Crystal, Case, Method, Remark, Initial-state In 1s core-level binding energy shift relative to the In average in the defect-free film [eV], Initial-state In 1s core-level shift (CLS) from the same atom's binding energy in the pristine structure [eV]
amorphous InGaZnO4 (a-InGaZnO4), "In atom (with a share of the trapped electrons; neighbours O at 2.10, 2.12, 2.18 and 2.34 Å; nearest metal In at 2.93 Å; 1.58 Å from the defect) at an O vacancy holding one H (charge -1; as H on metal; the missing O was bonded to 2 In, 1 Ga and 1 Zn; nearest metals In at 1.6 Å, In at 2.0 Å, Zn at 2.2 Å, Ga at 3.3 Å and Ga at 3.4 Å)", r2SCAN, "not checked against measurements; a learned potential made the glass; metals trap two of the electrons, and in HSE06 such forms are almost never as stable as charge +1; without the cell's charged background, about 0.2 eV higher per unit of positive charge; with the core hole its sign may differ", 0.06, 0.30